| Formula | System | Method | Remark | Result |
|---|---|---|---|---|
| hydroxylated monoclinic ZrO2(-111), with 4.5 bridging OH per nm², carrying the product of O-H* + MoOF4 → O-MoOF3* + HF | reaction MoOF3* + H2 → MoHOF2* + HF, 1.33 nm² cell, gas at 10 Pa | transition-state theory on HSE06-D3(BJ)//r²SCAN+rVV10 | not checked against measurements | Arrhenius activation energy of desorption of the gaseous product (250 °C) 0.36 eV; log10 of the rate constant of desorption of the gaseous product in s⁻¹ (250 °C) 11.8 |
| distorted bare cubic TaN(100) surface | reaction Ru(acac)3 → Ru(acac)2* + acac* (Ru(acac)3 = tris(acetylacetonato)ruthenium), cell footprint 1.54 nm² | rev-vdW-DF2//r²SCAN+rVV10 | r2SCAN+rVV10 missed its lab check on barriers; a structure isn't fully relaxed; from a constrained structure, not a true saddle; its electronic state is in doubt; the ideal slab's distortion is peculiar to this cell | transition-state energy (relative to the separated reactants) -5.51 eV |
| amorphous Ta₂O₅ at an OH density of 4.7 per nm² with adsorbed Ru(chd)(CO)₂*, formed by loss of CO from Ru(chd)(CO)₃ | reaction Ru(chd)(CO)2* + H2 → Ru(chd)(CO)2(H2) (which leaves the surface), 1.27 nm² periodic slab, gas held at 10 Pa | transition-state theory on ωB97M-V//r²SCAN+rVV10 | not checked against measurements; one patch of a glass that a learned potential made; the precursor's own reaction is doubtful; the saddle may be that of another motion; the slab has a lower form | Arrhenius activation energy of the reaction from the adsorbed state (250 °C) 0.61 eV; log10 of the rate constant of the reaction from the adsorbed state in s⁻¹ (250 °C) 6.4; log10 of the reverse rate constant in s⁻¹ (250 °C) 6.8; log10 of the reaction probability per collision (250 °C) -6.1 |
| bare Cu(110) | reaction Ru(EtCp)2 → C14H17Ru* + H* (by C-H scission; Ru(EtCp)2 = bis(ethylcyclopentadienyl)ruthenium), 1.08 nm² cell | r²SCAN+rVV10 | - | C-H distance at the transition state (a bond that the reaction breaks) 1.54 Å; lower bound on the transition state's imaginary frequency 865 cm-1; zero-point correction to the transition-state energy (relative to the separated reactants) -0.24 eV |
| disordered RuO₂ adlayer on Ru(0001) with surface OH coverage of 3.8 per nm² (model of native RuOx on Ru) | HfCl4 adsorbed on a full inhibitor layer of butanethiol (bound by BuSH + OH* → C4H9S* + H2O; 3.8 per nm²), cell footprint 1.57 nm² | transition-state theory on r²SCAN+rVV10 | not checked against measurements; one patch of a glass that a learned potential made; with estimated vibrations | Arrhenius activation energy of molecular desorption (250 °C) 1.33 eV; log10 of the prefactor of molecular desorption in s⁻¹ (250 °C) 18.7; log10 of the rate constant of molecular desorption in s⁻¹ (150 °C) 2.9; log10 of the rate constant of molecular desorption in s⁻¹ (250 °C) 5.9; log10 of the rate constant of molecular desorption in s⁻¹ (350 °C) 8.0 |
| amorphous SiO₂ with 4.1 OH/nm² | reaction O-[C3H9Si]* + Al(iBu)3 → O-Al(iBu)2* + [C3H9Si]iBu (Al(iBu)3 = triisobutylaluminium) at a full inhibitor layer of (dimethylamino)trimethylsilane (bound by SiMe3(NMe2) + H* → SiC3H9* + C2H7N; 2.8 per nm²), less one molecule per cell,, 1.45 nm² periodic slab, gas held at 10 Pa | transition-state theory on r²SCAN+rVV10 | not checked against measurements; one patch of a glass that a learned potential made; the slab has a lower form; with estimated vibrations | log10 of the prefactor of the reaction from the adsorbed state in s⁻¹ (250 °C) 13.1; log10 of the rate constant of the reaction from the adsorbed state in s⁻¹ (250 °C) -11.5 |
| Ir(111) (clean surface) | reaction RuCp2 → C10H9Ru* + H* (by C-H scission; RuCp2 = bis(cyclopentadienyl)ruthenium), 1.02 nm² periodic slab, gas held at 10 Pa | transition-state theory on rev-vdW-DF2//r²SCAN+rVV10 | this method missed its lab check on sticking probabilities; a higher saddle may lie on the way | log10 of the reverse rate constant in s⁻¹ (250 °C) 1.9; log10 of the reaction probability per collision (250 °C) 0.0 |
| Ru(10-10) (clean surface) | reaction MoCl5 → MoCl4* + Cl* at a full inhibitor layer of (dimethylamino)trimethylsilane (bound by SiMe3(NMe2) → SiC5H14N* + ½ H2; 2.2 per nm²), 0.92 nm² periodic slab, gas held at 10 Pa | transition-state theory on rev-vdW-DF2//r²SCAN+rVV10 | not checked against measurements; its electronic state is in doubt; r2SCAN+rVV10's magnetism here may be an artefact; the product can fall back, so it assumes a further step that takes 1 s; with estimated vibrations | log10 of the net rate per site in s⁻¹, ignoring competing reactions (250 °C) -3.8; log10 of the net rate per site in s⁻¹, ignoring competing reactions (400 °C) -2.9; log10 of the net rate per site in s⁻¹, ignoring competing reactions (550 °C) -2.3 |
| W(110) (clean surface) | MoF6 adsorbed on a full inhibitor layer of butylphosphonic acid (bound by BuPO3H2 → PC4H10O3* + ½ H2; 5.4 per nm²), less one molecule per cell,, 1.48 nm² periodic slab, gas held at 10 Pa | transition-state theory on r²SCAN+rVV10 | not checked against measurements; the reference layer relaxed to a lower form; with estimated vibrations | log10 of the equilibrium fractional coverage by the intact molecule, ignoring reactions (400 °C) 0.0 |
| amorphous HfO₂ with 6.7 OH/nm² | reaction O-H* + ZnEt2 → O-ZnEt* + C2H6 (ZnEt2 = diethylzinc) at a full inhibitor layer of aniline (bound by aniline + OH* → C6H6N* + H2O; 4.2 per nm²), less one molecule per cell,, cell footprint 1.19 nm² | optB88-vdW//r²SCAN+rVV10 | not checked against measurements; one patch of a glass that a learned potential made | transition-state energy (relative to the separated reactants) -0.13 eV; activation barrier (from the adsorbed state) 0.69 eV; shift of the transition-state energy by the inhibitor (inhibited less uninhibited surface, each at its best site) 0.18 eV; reaction energy (from the separated reactants to the adsorbed products) -1.72 eV; reaction energy (from the separated reactants to the separated products) -1.63 eV |
| bare TiN(100) | Mo(CO)6 adsorbed on a full inhibitor layer of pyrrole (bound by pyrrole → C4H4N* + ½ H2; 3.9 per nm²), 1.78 nm² cell, gas at 10 Pa | transition-state theory on r²SCAN+rVV10 | not checked against measurements; the inhibitors move aside, over an unknown barrier; with estimated vibrations | log10 of the equilibrium fractional coverage by the intact molecule, ignoring reactions (250 °C) -8.3 |
| Cu2O(100) with 5.6 bridging OH per nm² (a model of copper's native oxide), carrying the product of O-H* + Ru(EtCp)(dmpd) → O-Ru(EtCp)* + Hdmpd | H2 adsorbed, cell footprint 1.43 nm² | HSE06-D3(BJ)//r²SCAN+rVV10 | not checked against measurements; its electronic state is in doubt; the precursor's own reaction is doubtful | molecular adsorption energy (negative if bound) -0.12 eV |